Simulation summary

- Y3LuZr2P6 [Amm2]: r²SCAN mean interatomic distance between lutetium and its 6 nearest neighbouring atoms 2.758 Å
- CaHgI2 [R-3m]: GGA-PBEsol lowest Γ-point phonon frequency excluding acoustic modes (imaginary reported as negative) 18.51 cm-1, average high-frequency dielectric constant 4.187, direction-averaged n(0) 2.046, optical birefringence (extraordinary minus ordinary) 0.043